Computed values

When the (001) surface of Rh2Ga5 (#15) (3.6 Å slab) is calculated with DFT (r2SCAN), the density of states within about 0.2 eV of the Fermi level is 0.705 states/eV per atom.
We ran DFT (r2SCAN) on AuGeP2 (I-42d) and found that its density of states within about 0.2 eV of the Fermi level is 0.480 states/eV per atom.
When the (100) surface of CoPtCu (#107) (4.0 Å slab) is calculated with DFT (PBEsol), the density of states within about 0.2 eV of the Fermi level is 1.197 states/eV per atom, the spin polarisation near the Fermi level is -56.11 % and the largest spin moment on one atom is 1.947 μB.
We ran hybrid DFT (HSE06) on the (001) surface of Ti2VGe6 (C222) (6.7 Å film) and found that its density of states within about 0.2 eV of the Fermi level is 0.656 states/eV per atom.
When the (110) surface of Fe2Al (#141) (6.3 Å slab) is calculated with r2SCAN+rVV10, the density of states within about 0.2 eV of the Fermi level is 0.565 states/eV per atom, the spin polarisation near the Fermi level is -33.22 % and the largest spin moment on one atom is 2.966 μB.
When the (11-20) surface of Ba2IrNiZn6 (#166) (13.2 Å slab) is calculated with optB88-vdW, the density of states within about 0.2 eV of the Fermi level is 0.407 states/eV per atom.
When the (010) surface of Ti5Ge (#65) (6.4 Å slab) is calculated with DFT (PBEsol), the density of states within about 0.2 eV of the Fermi level is 1.996 states/eV per atom.
When NiAu4Cu5 (#123) is calculated with optPBE-vdW, the density of states within about 0.2 eV of the Fermi level is 0.356 states/eV per atom.
We ran HSEsol on the (010) surface of TaAu5 (Amm2) (7.0 Å film) (remark: doubtful) and found that its density of states within about 0.2 eV of the Fermi level is 0.265 states/eV per atom.
We ran hybrid DFT (HSE06) on Zr3Ti2N5 (#139) and found that its density of states within about 0.2 eV of the Fermi level is 0.340 states/eV per atom.
When the (100) surface of VPt7 (#139) (9.7 Å slab) is calculated with DFT (LDA), the density of states within about 0.2 eV of the Fermi level is 1.160 states/eV per atom, the spin polarisation near the Fermi level is 21.47 % and the largest spin moment on one atom is 1.347 μB.
When HoIn3 (#221) is calculated with LDA (VWN), the density of states within about 0.2 eV of the Fermi level is 4.549 states/eV per atom, the mean Fermi velocity is 0.789 10⁵ m/s, the spin polarisation near the Fermi level is -89.42 % and the largest spin moment on one atom is 3.527 μB. Experiment gives it an ordered moment of 9 μB (for Ho, 4.2 K).